Ruddlesden-Popper Mn2Sr3O7, neutral missing O atom (v_O) (site 3 of 3), 48-site supercell, all Δμ = 0 relative to the elemental phases | GGA-PBEsol (remark: not the ground state) | formation energy 2.4 eV
InPd4Ca2Sb3 in P-4m2, neutral Sb antisite on the Ca site (Sb_Ca), 30-site supercell, all Δμ = 0 relative to the elemental phases | HSE (remark: doubtful: it includes the strain energy of another functional's geometry) | formation energy 2.6 eV
HfSn4S3Se7 in P3m1, neutral S-on-Se antisite (site 3 of 7), 45-atom cell, from the pure elements | r2SCAN+D3(BJ) | formation energy -0.3 eV
PbCdSnS3 in P3m1, neutral Cd-on-Pb antisite, 24-atom cell, from the pure elements | r²SCAN | formation energy 0.0 eV
Al3Co in Cmcm, neutral missing Co atom (v_Co), Al-rich limit, 24-atom supercell | r²SCAN | formation energy 0.5 eV
ordered AlAs0.25Sb0.75 in P3m1, neutral missing Al atom (v_Al) (site 4 of 4), 72-site supercell, all Δμ = 0 relative to the elemental phases | MACE-MPA-0 (machine-learned potential) | formation energy 1.5 eV
ZnCu2Au in P4/mmm, neutral missing Cu atom (v_Cu), 32-site supercell, all Δμ = 0 relative to the elemental phases | HSE (remark: doubtful: it includes the strain energy of another functional's geometry) | formation energy 0.6 eV
IrTa7 in Pm-3, neutral missing Ir atom (v_Ir), Ta-rich limit, 32-atom supercell | r2SCAN+SOC | formation energy 4.1 eV
SnCd7S2Se6 in P1, neutral Se antisite on the S site (Se_S) (next to 6 Cd), 32-site supercell, all Δμ = 0 relative to the elemental phases | GGA-PBEsol | formation energy 0.1 eV
Sn3CdPb3Te7 in P1, neutral missing Te atom (v_Te) (site 7 of 7), 28-site supercell, all Δμ = 0 relative to the elemental phases | optB88-vdW (remark: doubtful: it includes the strain energy of another functional's geometry) | formation energy 1.9 eV
LiGeBiTe3 in P3m1, neutral Li vacancy, 24-atom cell, from the pure elements | HSE (remark: doubtful: it includes the strain energy of another functional's geometry) | formation energy 2.1 eV
In3BiSb2Te9 in P1, neutral Bi antisite on the In site (Bi_In) (site 1 of 3), 30-site supercell, all Δμ = 0 relative to the elemental phases | DFT-LDA (remark: doubtful: it includes the strain energy of another functional's geometry) | formation energy 0.1 eV
SrCaAuAl in Amm2, neutral Ca interstitial, 24-atom cell, from the pure elements | DFT-LDA (remark: doubtful: it includes the strain energy of another functional's geometry) | formation energy 1.0 eV
ordered CdSe0.875Te0.125 in Pm, neutral Te antisite on the Se site (Te_Se) (site 2 of 5), 32-site supercell, all Δμ = 0 relative to the elemental phases | r2SCAN+SOC (remark: doubtful: it includes the strain energy of another functional's geometry) | formation energy 0.4 eV
CaCs4F5 in I4/m, neutral missing Cs atom (v_Cs), 30-site supercell, all Δμ = 0 relative to the elemental phases | r2SCAN+SOC (remark: doubtful: it includes the strain energy of another functional's geometry) | formation energy 0.4 eV
WIr7 in Fm-3m, neutral W-on-Ir antisite (next to 12 Ir), 32-atom cell, W-rich | r²SCAN (remark: doubtful) | formation energy -1.3 eV
GaAlB2P4 in Cm, neutral P vacancy (site 3 of 4), 32-atom cell, from the pure elements | PET-OMat-S (machine-learned potential) | formation energy 3.8 eV
Zn3Cd3SeTe5 in P3m1, neutral missing Te atom (v_Te) (site 4 of 5), 36-site supercell, all Δμ = 0 relative to the elemental phases | r²SCAN | formation energy 2.6 eV
ordered PbS0.75Se0.25 in Fmm2, neutral Pb interstitial (Pb_i), 32-site supercell, all Δμ = 0 relative to the elemental phases | DFT-LDA (remark: doubtful: it includes the strain energy of another functional's geometry) | formation energy 2.7 eV
Ir2RhNiAl4 in P4mm, neutral Ir-on-Ni antisite, 32-atom cell, from the pure elements | MACE-MPA-0 (machine-learned potential) | formation energy -0.6 eV
AuRbI4O12 in P1, neutral Au interstitial (Au_i), 36-site supercell, all Δμ = 0 relative to the elemental phases | GGA-PBEsol (remark: doubtful: it relaxed to a cell whose proportions differ from the given one's by over 8%) | formation energy 1.5 eV
ZnCu3Mg2 in P6_3/mmc, neutral Zn antisite on the Cu site (Zn_Cu), 36-site supercell, all Δμ = 0 relative to the elemental phases | r2SCAN+D4 | formation energy -0.2 eV
Cd4CsP3 in P4/mmm, neutral Cd interstitial (Cd_i), 32-site supercell, all Δμ = 0 relative to the elemental phases | TM (remark: doubtful: it includes the strain energy of another functional's geometry) | formation energy 2.3 eV
Ga3NiRh2Hf3 in P31m, neutral Ga antisite on the Hf site (Ga_Hf), 27-site supercell, all Δμ = 0 relative to the elemental phases | r2SCAN+SOC (remark: doubtful: it includes the strain energy of another functional's geometry) | formation energy 1.6 eV
AlScY6N8 in R-3m, neutral missing Y atom (v_Y) (site 1 of 3), 48-site supercell, all Δμ = 0 relative to the elemental phases | GGA-PBEsol (remark: doubtful: the cell isn't fully relaxed) | formation energy 9.0 eV
Si9C in I-4, neutral F in an interstitial position (F_i), Si-rich limit, 30-atom supercell | LAK (remark: doubtful: it includes the strain energy of another functional's geometry) | formation energy -1.3 eV
Nb7V in I4/mmm, neutral Nb vacancy (next to 13 Nb and 1 V), 32-atom cell, V-rich | PET-OMAD-S (machine-learned potential) | formation energy 2.5 eV
CrTl2AgCl6 in C2/m, neutral Cr interstitial (Cr_i), 30-site supercell, all Δμ = 0 relative to the elemental phases | MACE-MPA-0 (machine-learned potential) | formation energy 0.7 eV
Ir4TiLa2Ge3 in P-4m2, neutral missing Ir atom (v_Ir) (site 2 of 3), 30-site supercell, all Δμ = 0 relative to the elemental phases | AM05 (remark: doubtful: it includes the strain energy of another functional's geometry) | formation energy 1.8 eV
Sc5Si2As in Fmmm, neutral missing Sc atom (v_Sc) (14-fold site), 32-site supercell, all Δμ = 0 relative to the elemental phases | TM (remark: doubtful: it includes the strain energy of another functional's geometry) | formation energy 1.7 eV
AlAg7 in P-1, neutral H in an interstitial position (H_i), Ag-rich limit, 24-atom supercell | HSE (remark: doubtful: it includes the strain energy of another functional's geometry) | formation energy 0.8 eV
Mn2CdBr6, neutral missing Br atom (v_Br) in a sheet, 36-site supercell, all Δμ = 0 relative to the elemental phases | r²SCAN (remark: doubtful: it includes the strain energy of another functional's geometry) | formation energy 3.9 eV